DFT results

| crystal | case | theory | remark | binding energy of F relative to interstitial F at 5.4 Å into the amorphous In3GaZn2O8, positive for bound, E_F at the a-In3GaZn2O8 VBM [eV] | energy to release F to an interstitial site 5.4 Å into amorphous In3GaZn2O8, Fermi level at mid-gap of amorphous In3GaZn2O8 [eV] | fluorine binding energy with respect to interstitial F 5.4 Å into amorphous In3GaZn2O8 (positive = bound), Fermi level at the conduction-band minimum of amorphous In3GaZn2O8 [eV] |
|---|---|---|---|---|---|---|
| defect complex of an oxygen vacancy and an added fluorine atom near the a-HfO2/a-In3GaZn2O8 heterointerface | 1.2 Å deep in a-In3GaZn2O8, measured from interface 1 | r2SCAN | one site in one model; the defect moves or rebonds away from this site; a lower structure may be missing; not checked against measurements | 1.00 | 1.81 | 1.81 |